DFT results

compound  symmetry  system  functional  remark  result
tetragonal Zn4S3Se  I4/mmm  -  r2SCAN+SOC  -  cell volume per atom 16.9 A^3/atom
rhombohedral AuNiTe2  R-3m  -  GGA-PBEsol  -  DOS within ~0.2 eV of E_F 0.619 states/eV per atom; average Fermi velocity 6.917 10⁵ m/s; arithmetic mean of the Voigt and Reuss shear moduli 20.01 GPa; polycrystalline Young's modulus (Hill) 56.24 GPa; C11 128.5 GPa; C12 69.29 GPa
monoclinic MgFe2O3  C2/m  at 4.5 GPa  HSE  not the ground state; doubtful  cell volume per atom 9.6 A^3/atom
CaZn4Se4Te  Imm2  +3% shear strain between [100] and [010]  GGA-PBEsol  without LO-TO splitting  ω_max(Γ) 273 cm⁻¹
L12 TiPd3  Pm-3m  -3% uniaxial strain along [111]  MEAM (force field)  -  min. optical phonon freq. at Γ (imag. as negative) 130.9 cm⁻¹
monoclinic In2SnBi2  C2/m  -0.5% biaxial strain in the (100) plane  PET-MAD-S 1.6 (machine-learned potential)  doubtful: it relaxed to a cell whose proportions differ from the given one's by over 8%  elastic strain energy 0.030 meV atom⁻¹; mean in-plane normal stress in the tension-positive convention 0.006 GPa
orthorhombic ZrTiTa2Mo6  Amm2  -1.5% biaxial strain in the (001) plane  GGA-PBEsol  -  DOS within ~0.2 eV of E_F 0.815 states/eV per atom; elastic strain energy 7.383 meV atom⁻¹; mean in-plane normal stress in the tension-positive convention -5.093 GPa
tetragonal TaIrAuNi  I-4m2  -  HSE  -  formation enthalpy -0.32 eV per atom
tetragonal MgHf2Ti  P4/mmm  -  HSE  -  Debye temperature derived from elastic moduli 298.5 K
tetragonal MoPt  P4/mmm  -  r²SCAN  -  C13 202.1 GPa; C33 479.4 GPa; C44 191.2 GPa; Poisson's ratio (Voigt–Reuss–Hill average) 0.281; polycrystalline longitudinal elastic wave velocity v_l 5.595 km/s; transverse wave speed c_T in a polycrystalline solid 3.089 km/s
tetragonal ScZn2Ga  P4/mmm  -  r²SCAN  -  calculated band gap 0.00 eV
monoclinic Ti4TaNbMo6  Cm  -  r²SCAN  -  calculated density 8.906 g/cm3; mean NN distance 2.713 angstrom; unit-cell edge length a 8.756 angstrom; cell length b 6.407 angstrom; lattice parameter c 7.257 angstrom; angle β between the conventional lattice vectors a and c 107.5 deg
monoclinic Cu2NiSnO4  P2/m  -  HSE  -  formation enthalpy -1.19 eV per atom
rhombohedral Al4C3  R-3m  +2% uniaxial strain along [11-20]  TASK  -  calculated direct gap E_g,dir 2.660 eV
tetragonal Cu3Ga3SiSe8  P-4  -  GW (G0W0@r2SCAN)  -  calculated band gap 1.64 eV
tetragonal GaVO4  I4_1/amd  on the lattice of ScVO4  AK13  -  calculated band gap 2.64 eV